Relaxed structures from a DFT study of interstitial O at the Σ3 (112)[1-10] symmetric tilt grain boundary in CsCl-type RuAl

They can include metastable forms and reference structures, such as a clean host or a free molecule. Learned potentials proposed many of the starting structures, and made any amorphous part.

A slab (88 Al and 88 Ru atoms, net moment 7.3 μB), relaxed in r2SCAN with the first 24 atoms held:
176
Lattice="8.4373 5.1668 0 -8.4373 5.1668 0 0 0 38.54" pbc="T T F"
Al -1.054 2.571 17.3
Al 3.165 2.571 17.3
Al -1.054 7.738 17.3
Al 3.165 7.738 17.3
Ru -5.272 5.135 17.399
Ru -1.054 5.135 17.399
Ru 3.165 5.136 17.399
Ru 7.383 5.135 17.399
Al 1.055 0.956 18.665
Ru -3.163 3.521 18.657
Ru 1.055 3.522 18.657
Ru 5.274 3.521 18.657
Al -3.163 6.123 18.665
Al 1.055 6.123 18.665
Al 5.274 6.123 18.665
Ru 1.055 8.688 18.657
Ru -5.272 5.139 19.915
Ru -1.054 5.139 19.915
Ru 3.165 5.139 19.915
Ru 7.383 5.139 19.915
Al -1.054 2.576 20.02
Al 3.165 2.576 20.02
Al -1.054 7.743 20.02
Al 3.165 7.743 20.02
Al -3.165 2.477 6.499
Al 1.054 2.477 6.499
Ru -7.38 5.082 6.528
Ru -3.161 5.082 6.529
Ru 1.057 5.082 6.529
Ru 5.276 5.082 6.528
Al -3.165 7.644 6.499
Al 1.054 7.644 6.499
Ru -5.274 3.549 7.521
Ru -1.055 3.548 7.521
Ru 3.163 3.549 7.521
Ru -1.055 8.715 7.521
Al -1.052 0.948 7.648
Al -5.271 6.115 7.648
Al -1.052 6.115 7.648
Al 3.166 6.115 7.648
Ru 1.056 1.722 8.864
Al -3.163 4.295 8.901
Al 1.055 4.295 8.901
Al 5.274 4.295 8.901
Ru -3.162 6.889 8.864
Ru 1.056 6.889 8.864
Ru 5.275 6.889 8.864
Al 1.055 9.461 8.901
Al -1.053 2.616 10.022
Al 3.166 2.616 10.022
Al -1.053 7.782 10.022
Al 3.166 7.782 10.022
Ru -5.272 5.185 10.065
Ru -1.054 5.186 10.065
Ru 3.165 5.186 10.065
Ru 7.383 5.186 10.065
Al 1.056 0.852 11.297
Ru -3.163 3.433 11.286
Ru 1.055 3.433 11.286
Ru 5.274 3.433 11.286
Al -3.163 6.019 11.297
Al 1.056 6.019 11.297
Al 5.275 6.019 11.297
Ru 1.055 8.6 11.286
Ru -1.054 1.73 12.478
Al -5.273 4.315 12.492
Al -1.054 4.315 12.492
Al 3.164 4.315 12.492
Ru -5.272 6.896 12.478
Ru -1.054 6.896 12.478
Ru 3.165 6.896 12.478
Al -1.054 9.482 12.492
Al -3.163 2.566 13.734
Al 1.056 2.567 13.734
Ru -7.383 5.157 13.728
Ru -3.164 5.157 13.728
Ru 1.054 5.157 13.729
Ru 5.273 5.157 13.729
Al -3.163 7.733 13.734
Al 1.056 7.733 13.734
Al -1.056 0.875 14.908
Ru -5.273 3.45 14.921
Ru -1.054 3.45 14.921
Ru 3.164 3.45 14.921
Al -5.275 6.041 14.908
Al -1.056 6.041 14.909
Al 3.162 6.041 14.908
Ru -1.054 8.617 14.921
Al -3.164 4.267 16.141
Al 1.054 4.267 16.141
Al 5.273 4.267 16.141
Al 1.055 9.434 16.141
Ru 1.054 1.681 16.205
Ru -3.165 6.847 16.204
Ru 1.054 6.848 16.205
Ru 5.272 6.847 16.204
Ru 1.054 1.688 21.119
Ru -3.164 6.856 21.119
Ru 1.053 6.855 21.117
Ru 5.272 6.855 21.119
Al -3.162 4.276 21.178
Al 1.054 4.276 21.179
Al 5.272 4.276 21.176
Al 1.054 9.442 21.175
Al -1.057 0.876 22.401
Ru -5.273 3.457 22.391
Ru -1.055 3.456 22.401
Ru 3.164 3.458 22.396
Al -5.272 6.044 22.402
Al -1.055 6.042 22.4
Al 3.161 6.045 22.402
Ru -1.056 8.622 22.392
Al -3.166 2.583 23.592
Al 1.056 2.58 23.593
Ru -7.382 5.169 23.588
Ru -3.161 5.17 23.598
Ru 1.053 5.17 23.599
Ru 5.271 5.171 23.593
Al -3.163 7.75 23.592
Al 1.056 7.749 23.587
Ru -1.059 1.736 24.825
Al -5.275 4.315 24.814
Al -1.056 4.322 24.841
Al 3.169 4.319 24.828
Ru -5.267 6.901 24.827
Ru -1.05 6.901 24.821
Ru 3.161 6.902 24.826
Al -1.055 9.487 24.818
Al 1.058 0.858 26.009
Ru -3.169 3.444 26.049
Ru 1.059 3.443 26.043
Ru 5.28 3.446 26.045
Al -3.15 6.031 26.042
Al 1.053 6.032 26.04
Al 5.265 6.027 26.034
Ru 1.054 8.607 26.043
Al -1.063 2.602 27.248
Ru -5.264 5.16 27.238
Ru 7.383 5.172 27.248
Al -1.037 7.752 27.238
Al 3.183 2.589 27.254
Ru -1.04 5.189 27.283
Ru 3.15 5.175 27.259
Al 3.142 7.747 27.259
Ru 1.052 1.734 28.437
Al -3.144 4.346 28.496
Al 1.058 4.326 28.479
Al 5.241 4.351 28.489
Ru -3.124 6.916 28.49
Ru 5.257 6.921 28.468
Al 1.074 9.49 28.476
Ru 1.039 6.917 28.574
Al -1.063 0.896 29.617
Al -5.271 6.032 29.574
Ru -1.064 8.632 29.647
Ru -5.276 3.432 29.68
Ru 3.161 3.443 29.681
Ru -1.056 3.471 29.67
Al 3.187 6.008 29.679
Al -1.063 6.047 29.781
Al -3.143 2.631 30.89
Al 1.049 2.645 30.86
Ru -7.362 5.294 30.925
Al -3.161 7.816 30.867
Ru -3.259 5.218 30.994
Ru 1.057 5.163 30.96
Ru 5.355 5.207 31.021
Ru 1.021 7.891 31.041
Ru -1.026 1.628 31.994
Al -1.089 4.255 31.996
Ru -5.259 6.742 31.956
Al -0.917 9.367 32.004
Al -5.379 4.13 32.083
Al 3.233 4.213 32.05
Ru 3.234 6.782 32.062
Al 1.02 6.422 33.021

A slab (88 Al and 88 Ru atoms, net moment 8.3 μB), relaxed in r2SCAN with the first 24 atoms held:
176
Lattice="8.4373 5.1668 0 -8.4373 5.1668 0 0 0 38.54" pbc="T T F"
Al -1.054 2.571 17.3
Al 3.165 2.571 17.3
Al -1.054 7.738 17.3
Al 3.165 7.738 17.3
Ru -5.272 5.135 17.399
Ru -1.054 5.135 17.399
Ru 3.165 5.136 17.399
Ru 7.383 5.135 17.399
Al 1.055 0.956 18.665
Ru -3.163 3.521 18.657
Ru 1.055 3.522 18.657
Ru 5.274 3.521 18.657
Al -3.163 6.123 18.665
Al 1.055 6.123 18.665
Al 5.274 6.123 18.665
Ru 1.055 8.688 18.657
Ru -5.272 5.139 19.915
Ru -1.054 5.139 19.915
Ru 3.165 5.139 19.915
Ru 7.383 5.139 19.915
Al -1.054 2.576 20.02
Al 3.165 2.576 20.02
Al -1.054 7.743 20.02
Al 3.165 7.743 20.02
Al -3.165 2.478 6.499
Al 1.054 2.478 6.499
Ru -7.38 5.083 6.529
Ru -3.161 5.083 6.529
Ru 1.057 5.083 6.529
Ru 5.276 5.083 6.529
Al -3.165 7.645 6.499
Al 1.054 7.644 6.499
Ru -5.274 3.549 7.522
Ru -1.055 3.549 7.521
Ru 3.163 3.549 7.521
Ru -1.055 8.716 7.521
Al -1.052 0.949 7.648
Al -5.271 6.115 7.648
Al -1.052 6.115 7.648
Al 3.166 6.116 7.648
Ru 1.056 1.722 8.864
Al -3.163 4.295 8.901
Al 1.055 4.295 8.901
Al 5.274 4.295 8.901
Ru -3.162 6.889 8.864
Ru 1.056 6.889 8.864
Ru 5.275 6.889 8.864
Al 1.055 9.462 8.901
Al -1.053 2.616 10.022
Al 3.166 2.616 10.022
Al -1.053 7.783 10.022
Al 3.166 7.783 10.022
Ru -5.272 5.186 10.065
Ru -1.054 5.186 10.065
Ru 3.165 5.186 10.065
Ru 7.383 5.186 10.065
Al 1.056 0.853 11.297
Ru -3.163 3.433 11.286
Ru 1.055 3.433 11.286
Ru 5.274 3.433 11.286
Al -3.163 6.02 11.297
Al 1.056 6.02 11.297
Al 5.274 6.02 11.297
Ru 1.055 8.6 11.286
Ru -1.054 1.73 12.478
Al -5.273 4.315 12.493
Al -1.054 4.315 12.493
Al 3.164 4.316 12.492
Ru -5.272 6.897 12.478
Ru -1.054 6.897 12.478
Ru 3.165 6.897 12.478
Al -1.054 9.482 12.493
Al -3.163 2.567 13.734
Al 1.056 2.567 13.734
Ru -7.383 5.158 13.728
Ru -3.164 5.158 13.728
Ru 1.055 5.158 13.729
Ru 5.273 5.158 13.729
Al -3.163 7.734 13.734
Al 1.056 7.734 13.734
Al -1.056 0.875 14.909
Ru -5.273 3.451 14.922
Ru -1.054 3.45 14.921
Ru 3.164 3.451 14.921
Al -5.275 6.042 14.909
Al -1.056 6.042 14.909
Al 3.162 6.042 14.909
Ru -1.054 8.617 14.922
Al -3.164 4.267 16.141
Al 1.055 4.268 16.141
Al 5.273 4.267 16.142
Al 1.054 9.435 16.141
Ru 1.053 1.681 16.205
Ru -3.165 6.847 16.204
Ru 1.054 6.848 16.205
Ru 5.272 6.848 16.204
Ru 1.054 1.688 21.118
Ru -3.165 6.852 21.119
Ru 1.053 6.856 21.116
Ru 5.273 6.855 21.118
Al -3.163 4.274 21.179
Al 1.055 4.276 21.176
Al 5.273 4.275 21.177
Al 1.052 9.442 21.178
Al -1.057 0.877 22.403
Ru -5.273 3.454 22.391
Ru -1.053 3.455 22.395
Ru 3.163 3.455 22.394
Al -5.274 6.043 22.406
Al -1.057 6.043 22.401
Al 3.162 6.041 22.399
Ru -1.055 8.624 22.399
Al -3.163 2.583 23.593
Al 1.055 2.578 23.591
Ru -7.386 5.167 23.596
Ru -3.162 5.165 23.599
Ru 1.053 5.169 23.591
Ru 5.273 5.167 23.596
Al -3.167 7.743 23.584
Al 1.058 7.748 23.588
Ru -1.058 1.737 24.827
Al -5.272 4.313 24.814
Al -1.056 4.32 24.828
Al 3.162 4.321 24.827
Ru -5.272 6.9 24.832
Ru -1.052 6.907 24.819
Ru 3.166 6.899 24.819
Al -1.055 9.495 24.842
Al 1.046 0.859 26.029
Ru -3.162 3.446 26.048
Ru 1.057 3.441 26.04
Ru 5.269 3.443 26.032
Al -3.151 6.03 26.035
Al 1.059 6.031 26.025
Al 5.274 6.021 26.037
Ru 1.054 8.609 26.044
Ru -5.263 5.168 27.232
Al -1.05 7.768 27.238
Al 3.141 7.752 27.232
Al -1.046 2.596 27.255
Al 3.168 2.601 27.265
Ru -1.036 5.19 27.25
Ru 3.152 5.182 27.264
Ru 7.379 5.177 27.301
Ru 1.052 1.723 28.467
Al 1.048 4.318 28.462
Al 5.24 4.337 28.451
Al -3.124 4.374 28.489
Ru -3.142 6.938 28.475
Ru 1.044 6.938 28.54
Ru 5.254 6.935 28.479
Al 1.083 9.495 28.492
Ru -5.2 3.43 29.646
Al -5.238 6.029 29.579
Al 3.141 6.016 29.645
Al -1.071 0.867 29.697
Ru -1.069 3.443 29.678
Ru 3.165 3.462 29.721
Al -1.079 6.013 29.681
Ru -1.064 8.631 29.666
Al -3.098 2.627 30.939
Al 1.017 2.635 30.889
Ru 1.038 5.157 30.887
Al -3.172 7.79 30.899
Ru -3.226 5.238 31.003
Ru -7.296 5.251 30.951
Ru 1.089 7.86 31.012
Ru -0.989 1.676 32.045
Al -1.076 4.297 32.04
Ru -5.316 6.719 31.96
Ru 3.284 6.682 32.023
Al -5.289 4.065 32.075
Al 3.009 4.139 32.127
Ru -1.079 6.873 32.053
Al -0.907 9.412 32.055
Al 1.101 6.317 33.089
